Calculations on the complex formed by a substitutional Ga impurity at the Al site and the H interstitial in Al1 N1 (charge 0, spin 1/2, about Cs symmetry, nucleus: Al with 4 N at 1.90 to 1.92 Å and 1 H at 1.97 Å, 1.97 Å from the atom with the most spin, mean of 2 alike) with HSE (remark: this charge is never the stable one; the isotropic part lacks core polarization) yield an aluminum-27 A-tensor principal value closest to zero of -10.5 MHz, an intermediate-magnitude principal value of the ²⁷Al hyperfine tensor of -14.5 MHz and a largest-magnitude principal value of the ²⁷Al hyperfine tensor of -14.6 MHz.
Calculations on vanadium (V, which isn't a vacancy) on Al's site in α-Al2O3 (space group R-3c) (charge -1, spin 3/2, about C3 symmetry, nucleus: Al with 6 O at 1.80 to 2.00 Å, 3.23 Å from the atom with the most spin, mean of 3 alike) with HSE (remark: the isotropic part lacks core polarization) yield an aluminum-27 A-tensor principal value closest to zero of 2.90 MHz, an intermediate-magnitude principal value of the ²⁷Al hyperfine tensor of 3.10 MHz and a largest-magnitude principal value of the ²⁷Al hyperfine tensor of 4.82 MHz.